Computed values

Task: estimate the DFT (r2SCAN) result for V6InSi (Pm-3, #200).
Answer: states at the Fermi level 1.34 per eV per atom